Calculations on a Si atom (bonded to 4 Si at 2.33 to 2.48 Å; 2.6 Å from the defect's centre; 3.6 Å into the Si from the interface) at interstitial H (charge -1; 2.5 Å into the Si from the interface) in a stack of SiO2-covered Si(001) (model #2) with PBEsol ΔSCF on HSE06 geometries (remark: atoms' shifts narrowly missed their lab check; one small model of the interface; the frozen core made Si's shifts 12% too large in test molecules) yield a core-level Si 2p binding-energy shift (relative to the mean line inside the Si without the defect) of -0.69 eV, an initial-state part of the Si 2p shift (relative to the mean line inside the Si without the defect) of -0.68 eV and a final-state (screening) part of the Si 2p shift (relative to the mean line inside the Si without the defect) of -0.01 eV.
With DD-PBE0 on r2SCAN geometries, we obtain for an additional copper atom in the amorphous Na2Si2O5 matrix (total charge 0, sample mean over the set of cells) (remark: not checked against measurements; a learned potential made the glass; a lower path may be missing; charge or spin leaves the guest in some cells; an electronic state is unsure) a barrier to migrate 10 Å from its lowest site of 1.28 eV.
Calculations on the reaction O-H* + O-Hf(MeCp)2(OMe)* → (O)2Hf(MeCp)2* + MeOH (later ligand exchange; following O-H* + Hf(MeCp)2Me(OMe) → O-Hf(MeCp)2(OMe)* + CH4; the grafted Hf is bonded to one O of the surface) on amorphous SiO2 with 4.1 OH per nm² (1.45 nm² cell) with rev-vdW-DF2//r2SCAN+rVV10 (remark: not checked against measurements; one patch of a glass that a learned potential made) yield a reaction energy (to the separated products) of 1.01 eV, a reaction energy (to the separated products, at the best site found) of 0.61 eV, a reaction energy (to the adsorbed products, before desorption) of 0.65 eV and a desorption energy of the gaseous product of 0.36 eV.
With HSE06, we obtain for the complex formed by a carbon interstitial defect and a carbon interstitial defect in diamond cubic Si (charge -1, spin 1/2, about Cs symmetry, nucleus: Si with 4 Si at 2.32 to 2.36 Å, 5.12 Å from the atom with the most spin, mean of 2 alike) a net spin on the atom (in its Voronoi cell) of 0.016 electrons, a net s spin on the atom (in its PAW sphere) of 0.002 electrons and a net p spin on the atom (in its PAW sphere) of 0.005 electrons.
Calculations on the seventh transition state in the aqueous cleavage of the Ge-O bond of GeCl3-OGeH3 (a cluster model of GeO2) by H2O2 (keeping its O-O bond) (3 further explicit waters, etchant at 1 mol/L, associative path; at this point: Ge-O breaks) with B3LYP-D4/C-PCM yield a Ge-O distance (bond to the leaving group) of 3.326 Å and a magnitude of the imaginary frequency of 42 cm-1.
Calculations on the reaction CHO2* + H* → HCOOH at a full inhibitor layer of HCOOH (bound by HCOOH + NH2* → CHO2* + NH3; 4.3 per nm²) on NH2/NH-terminated amorphous Si3N4 (4.3 NH2/nm², 4.3 NH/nm²) (supercell area of 1.16 nm²) with transition-state theory on r2SCAN+rVV10 (remark: this method missed its lab check on layers' densities and losses; its edge-sharing tetrahedra may be unusually reactive; no saddle was found; one patch of a glass that a learned potential made; the loss may only thin the layer; the slab has a lower form; with estimated vibrations) yield a log10 of the net rate per site in s⁻¹, ignoring competing reactions (150 °C) of -39.8, a log10 of the net rate per site in s⁻¹, ignoring competing reactions (250 °C) of -29.0, a log10 of the net rate per site in s⁻¹, ignoring competing reactions (350 °C) of -21.7 and a log10 of the net rate per site in s⁻¹, ignoring competing reactions (450 °C) of -16.4.
With HSE06 on r2SCAN geometries, we obtain for an O atom (bonded to 3 In and 1 Ga; 3.69 Å from the defect) at an O vacancy holding two H (charge +2; as one H on metal and a hydroxyl; the missing O was bonded to 4 In; nearest metals In at 2.1 Å, In at 2.2 Å, In at 2.3 Å, In at 2.6 Å and In at 3.6 Å) in a-InGaO (In:Ga = 2:1) (remark: such values missed their lab check; a learned potential made the glass) a quadrupole coupling C_Q of ¹⁷O of -1.70 MHz.
With r2SCAN ΔSCF on r2SCAN+rVV10 geometries, we obtain for a C atom (in C5O5W; bonded to O and W; one of 5 alike) of reacted W(CO)6 (split into C5O5W (on Mo and O) and CO (on Mo)) on p(2×1)-O/Mo(110) (0.5 ML, threefold hollow) (areal coverage of 0.89 per square nanometer) (remark: its lab check passed, but had no case like this; other products may be lower) a core-level C 1s binding energy (from the Fermi level, calibrated to one measured line) of 286.13 eV.
With r2SCAN+rVV10, we obtain for a cobalt interstitial defect in tungstenite (WS2) in P6_3/mmc (remark: a lower state may be missing) a unpaired electrons (charge +1) of 2, a unpaired electrons (charge 0) of 1, a unpaired electrons (charge -1) of 0.0, a local moment on the Co atom (charge +1, in its PAW sphere) of 1.61 μB and a local moment on the Co atom (charge 0, in its PAW sphere) of 0.79 μB.
Calculations on fcc Al with HSE06 (remark: not checked against measurements) yield a product ρλ of resistivity and mean free path (constant mean free path) of 5.20 ×10⁻¹⁶ Ω m².
Calculations on an O atom (bonded to C; O-C 1.16 Å) of intact adsorbed Co(CO)3(NO) on bare NiSi(010), in the setting Pnma, whose b is the shortest axis (coverage 0.89 per nm²) with PBEsol ΔSCF on r2SCAN+rVV10 geometries (remark: not checked against measurements; the thin slab distorts; the surface is metastable, as it has a lower form; partly dissociated, with a bond stretched by over 18%; a bond of the surface opens) yield a core-level O 1s binding-energy shift (relative to O bonded to C in gaseous Co(CO)3(NO), after adding the adsorbate-free surface's work function) of -3.58 eV.
With r2SCAN+rVV10, we obtain for monoclinic (P21/c) Hf0.5Zr0.5O2 with Y on 3.12% of the cation sites, Ga on 3.12% of the cation sites and compensating vacancies on 1.56% of the O sites (stress-free, one quasi-random Hf15Zr15YGaO63 cell) a monoclinic angle of 99.2 degrees and a volume per cation site of 34.72 Å³.
With r2SCAN on r2SCAN+rVV10 geometries, we obtain for the reaction Si-O + HCl → Si-Cl + H-O of one molecule with one Si-O bond in amorphous fluorinated silicon oxide (SiOF) with 7 at.% fluorine (simulation cell Si36F8O68) (at one 1.62 Å bond picked for a low product, with the attacked Si bonded to 1 F and 3 O, and the leaving O to 2 Si at an angle of 135° to the bond) (remark: not checked against measurements; the glass is a bond-switching model) an energy of the molecule beside the bond before it reacts (relative to the free gas and the empty glass) of -0.16 eV.
Calculations on an O atom (bonded to 1 Ga and 2 Zn; 2.73 Å from the defect) at an O vacancy (charge 0; the missing O was bonded to 2 In and 1 Ga; nearest metals Ga at 1.4 Å, In at 1.7 Å, In at 2.3 Å, Ga at 3.3 Å and Zn at 3.8 Å) in amorphous InGaZnO4 of low density (4.75 g/cm³) with r2SCAN (remark: such values missed their lab check; a learned potential made the glass) yield a quadrupole coupling C_Q of ¹⁷O of 4.55 MHz and a field-gradient asymmetry η of 0.79.
With HSE06, we obtain for an As dangling bond (backed by one As, one Ga and one In) near the interface of Al2O3 on As-terminated In0.5Ga0.5As(001) (0.9 Å into the In0.5Ga0.5As from interface 1, the upper As-terminated (001) face of In0.5Ga0.5As against Al2O3) (remark: one site in one model; one charge is only metastable; the carrier is trapped on other atoms nearby; this method failed its lab check on Si and SiC) a transition level above valence band of In0.5Ga0.5As (+1/0) of -0.33 eV.
With HSE06-D3(BJ)//r2SCAN+rVV10, we obtain for an inhibitor layer of butanethiol (bound by BuSH + F* → C4H9S* + HF) on a-HfO2 (F coverage: 6.7 nm⁻²) (supercell area of 1.19 nm²) (remark: r2SCAN+rVV10 missed its lab check on layers' densities and losses; one patch of a glass that a learned potential made; sensitive to the site; the full layer is unfavourable at 200 °C and 100 Pa; the slab has a lower form; this layer may not form) a reaction energy per added molecule (from 3.3 to 4.2 per nm²) of 0.41 eV and a reaction energy per added molecule (from 4.2 to 5 per nm²) of 1.02 eV.
With harmonic transition-state theory on r2SCAN+rVV10//rev-vdW-DF2, we obtain for the H-transfer step from adsorbed CCHO to the Ru(10-15) surface, CCHO* → CCO* + H* (remark: the same calculation in rev-vdW-DF2 missed its lab check on barriers) a log10 of the forward rate constant in s⁻¹ (200 °C) of 5.8, a log10 of the forward rate constant in s⁻¹ (300 °C) of 7.1, a log10 of the forward rate constant in s⁻¹ (400 °C) of 8.1 and a log10 of the backward rate constant in s⁻¹ (300 °C, per site at unit coverages) of 6.1.
Calculations on an isolated pair of neutral Tc and Os atoms (lowest electronic state found, classical scattering by the repulsive part of the potential, by centre-of-mass energy) with scalar-relativistic r2SCAN (remark: not checked against measurements) yield a momentum-transfer cross section (at 100 eV) of 4.73 Å², a momentum-transfer cross section (at 300 eV) of 3.26 Å², a momentum-transfer cross section (at 1000 eV) of 1.96 Å² and a momentum-transfer cross section (at 3000 eV) of 1.11 Å².
With ωB97M-V//ωB97X-D3(BJ), we obtain for the gas-phase dissociation TiCl3(O2CH) → TiCl2(O2CH) + Cl (remark: not checked against measurements) a bond dissociation energy at 0 K of 3.01 eV.
Calculations on the reaction Fe* + 2 Cl* + PMe3(g) → Fe vacancy + FeCl2(PMe3)(g) at a top Fe atom (originally bonded to 5 Cl) on (10-14) surface of FeCl2 (cell area 1.50 nm²) with rev-vdW-DF2//r2SCAN+rVV10 (remark: not checked against measurements; includes a rearrangement of the surface; its electronic state is in doubt; the vacancy's form may be peculiar to r2SCAN+rVV10) yield an overall reaction energy per atom removed of 0.14 eV.
Calculations on an O vacancy in a stack of amorphous HfO2 and amorphous SiO2 between TiN(001) electrodes with 1.7 more O per nm² (distance 2.1 Å to the electrode's outermost atomic plane, interface 1 with amorphous HfO2, bonds to 2 Hf + 1 Ti, 8.6×10¹³ cm⁻²) with r2SCAN (remark: one site in one model; the defect moves or rebonds away from this site; only its sign was checked against measurements) yield a shift of the electron barrier (positive if the effective work function rises) of 0.03 eV.
With HSE06 + Boltzmann transport with a constant mean free path, we obtain for TaNiB in Cmcm (r²SCAN meta-GGA geometry, axes labelled b, a, c from longest to shortest) (remark: the same calculation in r2SCAN missed its lab check; a component's sign depends on the scattering that is assumed; so anisotropic that a polycrystal's value can lie far from the mean) an ordinary weak-field Hall coefficient at 295 K (negative if electron-like) (field along a) of 0.707 ×10⁻¹⁰ m³/C, an ordinary weak-field Hall coefficient at 295 K (negative if electron-like) (field along b) of 4.74 ×10⁻¹⁰ m³/C, an ordinary weak-field Hall coefficient at 295 K (negative if electron-like) (field along c) of 3.23 ×10⁻¹⁰ m³/C and an ordinary weak-field Hall coefficient at 295 K (negative if electron-like) (averaged over directions) of 2.89 ×10⁻¹⁰ m³/C.
Calculations on an O vacancy with added 2 H near the interface of amorphous HfO2 on amorphous In2O3 (2.4 Å into the amorphous In2O3 from interface 1) with TASK (remark: one site in one model; shallow levels aren't counted; the passivant doesn't stay bonded at the defect; a nearby site is lower; a lower state of another sort isn't counted) yield a stable charge with the Fermi level at the VBM of amorphous In2O3 of 4 e and a stable charge with the Fermi level at the CBM of amorphous In2O3 of 2 e.
With ωB97X-D3(BJ), we obtain for the metathesis reaction TiCl4 + Al(CH3)3 → Ti(CH3)Cl3 + Al(CH3)2Cl in the gas phase a Ti-C distance (new bond in the first product) of 2.01 Å, a Ti-C Mayer bond order (new bond in the first product) of 1.20, a Hirshfeld charge on the Ti in the first product of 0.45 e, a Al-Cl distance (new bond in the second product) of 2.11 Å, a Al-Cl Mayer bond order (new bond in the second product) of 1.14 and a Hirshfeld charge on the Al in the second product of 0.58 e.
Calculations on interstitial Ta in 4H-SiC in P63mc (4H polytype, charge +1, atom: Ta with 6 C at 2.12 to 2.47 Å and 6 Si at 2.26 to 2.65 Å, part of the defect) with HSE06 ΔSCF on r2SCAN geometries (remark: such values missed their lab check, which had only other elements; the frozen core may make Ta's shifts 10 to 20% too large) yield a core-level Ta 4f binding-energy shift (relative to Ta on Si's site at charge +1) of -2.89 eV.
With LC-ωPBE-D3(BJ)/SMD//B3LYP-D4, we obtain for the cleavage of the Si-N bond in Si(OH)3-NHSiH3 (Si3N4 cluster model) by aqueous F⁻ in the presence of NH4⁺ (associative mechanism, 3 additional explicit waters, preformed etchant complex at 1 mol/L) (remark: this method missed its lab check; in ωB97M-V/SMD it lies below a neighboring minimum, so is no barrier from that side) a Gibbs energy of the third transition state relative to the separated reactants (Si-N breaks and H transfer, 25 °C) of 25.0 kJ/mol.
With PBE0-D3(BJ)//ωB97X-D3(BJ), we obtain for the gas-phase reaction HfCl4 + cyclo[CH2SiH2CH2SiH2] → Hf(CH2SiH2CH2SiH2Cl)Cl3 (second reactant: a molecular model of a carbosilane ring of two Si; surface modeled: a low-k organosilicate) (remark: not checked against measurements; another of the model's groups binds in the highest saddle, which may lie too low) an activation enthalpy at 298 K (from separated reactants, singlet path) of 85.8 kJ/mol.
With PBE0-D3(BJ)/SMD//B3LYP-D4, we obtain for the cleavage of the Si–O bond by aqueous HF2⁻ in the Si(OSiH3)2F-OSiH3 cluster model of SiO2 (microsolvated by 3 extra waters, 1 mol/L etchant, associative route) (remark: this method missed its lab check; the change with temperature is unreliable; B3LYP-D4 and ωB97M-V disagree, so the saddle may be misplaced) a log10 of the Eyring rate per bond in s⁻¹ (80 °C, 1 mol/L of etchant) of 2.1.
Calculations on SiH4 adsorbed on Rh(111) precovered with 4.0 Cl per nm² (1.01 nm² cell) with rev-vdW-DF2 (remark: an adsorbed state may be short-lived; it may split as it lands) yield a shortest bond from adsorbate H to surface Rh of 1.82 Å and a longest Si-H bond length within the adsorbate of 1.53 Å.
Calculations on substitutional copper on the titanium site in Pb2ZrTiO6 in R3m with DD-RSH-CAM (remark: a further charge may be stable; this method missed its lab check) yield a highest stable charge of 1 e and a lowest stable charge of -3 e.
Calculations on wurtzite GaN with Sc on 4.17% of the cation sites (stress-free, one quasi-random Ga46Sc2N48 cell, lowest unconstrained path found for polarization reversal in 48 formula units) with PBEsol (remark: not checked against measurements) yield a switching barrier of 108.6 meV per formula unit.
With transition-state theory on r2SCAN+rVV10, we obtain for the reaction O-H* + Hf(NMe2)4 → O-Hf(NMe2)3* + HNMe2 (Hf(NMe2)4 = tetrakis(dimethylamido)hafnium) at a full inhibitor layer of acetic acid (bound by AcOH + OH* → C2H3O2* + H2O; 5.4 per nm²) on amorphous Al2O3 with 7.2 OH/nm² (1.11 nm² supercell, gas pressure 10 Pa) (remark: not checked against measurements; a surface atom is drawn up, over an unknown barrier; one patch of a glass that a learned potential made; the reference layer relaxed to a lower form; the slab has a lower form; with estimated vibrations) a log10 of the net rate per site in s⁻¹, ignoring competing reactions (150 °C) of -19.2, a log10 of the net rate per site in s⁻¹, ignoring competing reactions (250 °C) of -16.5 and a log10 of the net rate per site in s⁻¹, ignoring competing reactions (350 °C) of -14.7.